Calculated properties

pristine (0001) facet of α-Al2O3, etch step PF3(g) → F (on 1 Al) + PF2 (on 1 Al and 1 O), with the surface's Al-O parted (PF3 breaking its P-F bond), lateral cell size: 1.37 nm² | HSE06-D3(BJ)//r²SCAN+rVV10 (remark: not checked against measurements) | adsorption energy ΔE_ads of the unreacted species (more negative = more strongly bound) -0.78 eV | relative energy of the product (separated reactants = 0) -1.91 eV
the reaction Cu(P(CH3)3)(acac)* → Cu(acac)* + P(CH3)3* on Al-terminated θ-CuAl2(001) precovered with 2.7 CH3CH(CH2)CH3 per nm², 1.83 nm² cell, acac: acetylacetonate | optB88-vdW//rev-vdW-DF2 (remark: the same calculation in rev-vdW-DF2 missed its lab check on clean surfaces' barriers; the surface itself rearranges; a bond is so stretched that an adsorbate may be little more than its pieces; the layer rearranges into a higher form than its reference, and a lower one may exist; an adsorbed state may be short-lived; it may split as it lands; the saddle has no imaginary mode on a rigid slab; the search may have missed a lower arrangement of the layer; further bonds break past the saddle) | activation barrier relative to the adsorbed reactant 0.87 eV